180° DW on (010) in o-HfO2 (Pca21), with the tetragonal pattern reversed and the polar layers shifted by half a cell, at -1% biaxial strain across the polar axis; LDA on r2SCAN+rVV10 geometries (remark: not checked against measurements; the cell's two walls differ; a lower form on the path isn't counted); wall energy: 340.1 mJ/m²; barrier for the whole wall to move one step (with oxygen staying in its cation tetrahedron): 513.3 mJ/m²
(10-10)-plane 180° domain wall of wz-AlN, zigzag 180° wall with IDB* atomic structure, +4% biaxial strain ⊥ P_s; r2SCAN (remark: not checked against measurements); wall energy: 200 mJ/m²; barrier for the whole wall to move one step: 346.9 mJ/m²; change in polarization across the wall: 232.7 μC/cm²
(101) head-to-tail 90° domain wall in ferroelectric orthorhombic Hf0.5Zr0.5O2 (Pca21), a twin that exchanges a and c, by the operation (c,b,a), cations ordered in planes that alternate along b; PBEsol (remark: not checked against measurements); wall energy: 342.5 mJ/m²; barrier for the whole wall to move one step (with oxygen staying in its cation tetrahedron): 143.0 mJ/m²; change in polarization across the wall (with oxygen staying in its cation tetrahedron): 75.7 μC/cm²
180° DW on (010) in o-ZrO2 (Pca21), +3% a-axis and 0% b-axis strain transverse to the polar axis, tetragonal pattern maintained, polar layers in registry; LDA on r2SCAN+rVV10 geometries (remark: not checked against measurements); wall energy: 336.7 mJ/m²; barrier for the whole wall to move one step (with oxygen staying in its cation tetrahedron): 33.6 mJ/m²